DFT results

## Zn substitution for Ti at the (131) TB of C54 TiSi<sub>2</sub>, A = 0.73 nm² per solute, unit cell set with c > b > a
RPBE results
remark: not checked against measurements
min E<sub>seg</sub> vs. substitutional solute in bulk TiSi<sub>2</sub> (E<sub>seg</sub> < 0: segregation favored): -0.63 eV